ThZr<sub>3</sub>Ir<sub>4</sub> (space group Pmm2, No. 25)
functional: r2SCAN meta-GGA
modulus of elasticity in shear: 41.7 GPa
Young's modulus: 116 GPa

NiV<sub>2</sub>O<sub>4</sub> (space group Imma, No. 74)
functional: r²SCAN+U
modulus of elasticity in shear: 60 GPa
Young's modulus: 161 GPa

Ca<sub>2</sub>Cu<sub>3</sub>Mn<sub>3</sub>Ti<sub>2</sub>Tc<sub>6</sub>O<sub>24</sub> (space group R-3, No. 148)
functional: r²SCAN+U
modulus of elasticity in shear: 97 GPa
Young's modulus: 253 GPa

Mn<sub>3</sub>Ni<sub>2</sub>Be<sub>20</sub>Al<sub>5</sub> (space group Imm2, No. 44)
functional: r2SCAN meta-GGA
modulus of elasticity in shear: 147.7 GPa
Young's modulus: 323 GPa

La<sub>3</sub>Re<sub>3</sub>O<sub>11</sub> (space group Pn-3, No. 201)
functional: r2SCAN meta-GGA
modulus of elasticity in shear: 82 GPa
Young's modulus: 211 GPa

Mg<sub>6</sub>RuO<sub>8</sub> (space group Fm-3m, No. 225)
functional: r2SCAN meta-GGA
modulus of elasticity in shear: 100 GPa
Young's modulus: 244 GPa

Sr<sub>3</sub>Ge<sub>2</sub>O<sub>7</sub> (space group I4/mmm, No. 139)
functional: r2SCAN meta-GGA
modulus of elasticity in shear: 96 GPa
Young's modulus: 237 GPa

WCrTc2 (space group Fm-3m)
functional: r2SCAN meta-GGA
modulus of elasticity in shear: 124 GPa
Young's modulus: 324 GPa

YScPa<sub>2</sub>O<sub>8</sub> (space group P4/mmm, No. 123)
functional: r2SCAN meta-GGA
modulus of elasticity in shear: 88 GPa
Young's modulus: 232 GPa

SrIrAs (space group I4<sub>1</sub>md, No. 109)
functional: r2SCAN meta-GGA
modulus of elasticity in shear: 38 GPa
Young's modulus: 102 GPa

Li<sub>3</sub>Pm<sub>2</sub>TlSn (space group R3m, No. 160)
functional: r2SCAN meta-GGA
modulus of elasticity in shear: 31.6 GPa
Young's modulus: 77 GPa

FeInO3 (space group P63/mmc)
functional: r²SCAN+U
modulus of elasticity in shear: 72 GPa
Young's modulus: 190 GPa